{"compound": "NbMo₂", "space_group": "Fd3̄m, No. 227", "method": "rSCAN", "remark": "doubtful: it includes the strain energy of another functional's geometry", "E_form [eV atom⁻¹]": 0.1}